{"formula": "rhombohedral InAlSi2S6", "sg": "No. 146", "xc": "r2SCAN", "compression modulus [GPa]": 31}
{"formula": "NiAs-type VTe", "sg": "No. 194", "xc": "HSE06", "calculated minimum direct energy gap [eV]": 1.08}